DFT results

* ordered Hf0.5Zr0.5O2 (Pc, no. 7), S dopant on an O site (SO), 2Hf+2Zr-coordinated O site (mean 2.19 Å), net spin polarization 0 μB in the +4 charge state and 1 μB in the +3 charge state, +3 state taken in its metastable configuration: r2SCAN (remark: it has rearranged away from the named sites; one charge is never the lowest (negative U); the carrier changes its orbital on the way; one vibration describes it poorly; the host also self-traps holes; such barriers missed their lab check, and real ones can be far lower) ΔE_b for hole capture, q = +3 (classical, from potential energy curves along the configuration coordinate) 0.04 eV, Marcus barrier for hole capture in charge state +3 0.01 eV
* otherwise H-covered diamond(110) surface, reaction C2H2(g) → C2H2* (addition to dangling bonds; one C atom bonds to the bare site) at a bare C atom, an adjacent C capped with H, A_cell = 1.07 nm²: HSE06-D3(BJ)//r2SCAN+rVV10 with a ωB97M-V cluster correction (remark: not checked against measurements) adsorption energy prior to reaction (negative values indicate binding) -0.24 eV, energy change on forming the product from the separated reactants -0.44 eV
* Si(110) surface with each topmost Si atom bonded to one H atom, etch step (*Si)(*SiH)2SiH → the surface without it + SiH2(g) (SiH2 leaving, with its neighbour's H), 1.25 nm² supercell: r2SCAN+rVV10 (remark: for the first to leave a perfect terrace) ZPE correction to the reaction energy, separated products -0.22 eV
* Ir_Si in IrSi(011) (Si termination, depth 1.5 Å), unit cell with b < a < c: RPBE on rescaled rev-vdW-DF2 geometries (remark: the same calculation in rev-vdW-DF2 missed its lab check on pure metals; a whole plane shifted sideways, so it may depend on the slab's size; reference state: a whole plane shifted sideways, so it may depend on the slab's size) E_seg (vs. equivalent site 4.5 Å deep, negative when this site is preferred) -0.47 eV
* amorphous oxide with a metal composition of In:Ga:Zn = 1:4:1, O atom (bonded to 1 In and 2 Ga at 1.83 to 2.16 Å), melt-quench model no. 7, without defects: LAK on r2SCAN geometries (remark: such values missed their lab check; a learned potential made the glass) ¹⁷O quadrupole coupling C_Q (eQV_zz/h) 4.42 MHz
* fifth intermediate in the aqueous cleavage of the Si-N bond of Si(NH2)2(OH)-N(SiH3)2 (a cluster model of silicon nitride) by H2F3⁻, 3 further explicit waters, etchant at 1 mol/L, associative path; at this point: adduct: B3LYP-D4/C-PCM distance between the central Si and the leaving N 2.106 Å
* alpha-alumina (R-3c, no. 167), Zr-Ge pair (ZrAl–GeAl), charge 0, atom: O with 2 Al at 1.78 Å and 1 Zr at 2.05 Å, 2.0 Å from the defect: HSE06 ΔSCF on r2SCAN geometries (remark: such values missed their lab check) O 1s binding energy shift with respect to the pristine bulk -1.00 eV
* product complex (PC) for MoH2Cl2 + H2 → MoH3Cl + HCl (protolysis, gas phase), spin triplet: ωB97X-D3(BJ) entropy relative to the separated reactants at 298 K and 1 bar -105.5 J/(mol K), Hirshfeld group charge Q of the atoms originating from the first reactant -0.03 e, integrated spin density on the atoms of reactant 1 1.98